- tetragonal (P42/nmc) ZrO2 with Sn on 25% of the cation sites, stress-free, one quasi-random Zr24Sn8O64 cell: LDA (remark: the same calculation in r2SCAN+rVV10 missed its lab check; the tetragonal cell is distorted, and is tetragonal only on average) energy relative to the polar Pca21 phase 8.2 meV per formula unit
- am-Ga2O3, O atom (bonded to 3 Ga at 1.86 to 1.88 Å), non-defective cell, melt-quench realization 3: r²SCAN (remark: such values missed their lab check; a learned potential made the glass) quadrupole coupling C_Q of ¹⁷O 6.44 MHz, field-gradient asymmetry η 0.37
- the reaction CH2CH* → CH2C* + H* on Si-terminated tetragonal WSi2(112): harmonic transition-state theory on optB88-vdW//rev-vdW-DF2 (remark: the same calculation in rev-vdW-DF2 missed its lab check on barriers; the surface itself rearranges; the barrier may be too low, as DFT didn't follow the whole path) log10 of the backward rate constant in s⁻¹ (300 °C, per site at unit coverages) 3.1
- adlayer of Cp on W(110), surface cell area 1.14 nm²: rev-vdW-DF2 (remark: not checked against measurements; a forced packing, past saturation) mean formation energy per adsorbate (4.4 per nm², against CH4(g) and H2(g)) 4.69 eV
- reaction Ru(acac)3(g) + 3/2 BH3(g) → Ru(s) + 3/2 BH2OC(CH3)(CHC(CH3)(O))(g) + 3/2 Hacac(g), Hacac: acetylacetone (enol), acac: acetylacetonate: ωB97M-V with measured sublimation enthalpies (remark: this method missed its lab check) reaction enthalpy at 298 K -3.88 eV
- a polycrystalline CsCl-type RuAl interconnect line with no liner, trench twice as deep as wide, 295 K, diffuse walls, grains as long as the conductor is wide: PBEsol + a Boltzmann-Landauer line model (remark: not checked against measurements; some of the line model's inputs missed their lab checks; the grain boundaries' resistance may not be converged; a grain boundary is taken without spin, though a magnetic state lies lower; another form of a grain boundary would change it) resistance per length (8 nm wide trench) 2280 Ω/μm, resistance per length (10 nm wide trench) 1230 Ω/μm, resistance per length (15 nm wide trench) 411 Ω/μm, resistance per length (20 nm wide trench) 193 Ω/μm, resistance per length (50 nm wide trench) 20.0 Ω/μm
- germanium, Au_Ge: HSE06 (remark: an unsure finite-size correction; this method missed its lab check on levels) zero phonon line (electron capture at charge 0) 0.43 eV
- the gas-phase abstraction Ru(EtCp)(dmpd) + H → Ru(CH3C(CH2)CHC(CH2)CH2)(EtCp) + H2, dmpd: 2,4-dimethylpentadienyl: transition-state theory with Eckart tunneling on ωB97M-V//ωB97X-D3(BJ) (remark: not checked against measurements) log10 of the rate constant in cm³ molecule⁻¹ s⁻¹ (100 °C, high-pressure limit) -14.6, log10 of the rate constant in cm³ molecule⁻¹ s⁻¹ (200 °C, high-pressure limit) -13.9, log10 of the rate constant in cm³ molecule⁻¹ s⁻¹ (300 °C, high-pressure limit) -13.3, log10 of the rate constant in cm³ molecule⁻¹ s⁻¹ (400 °C, high-pressure limit) -12.9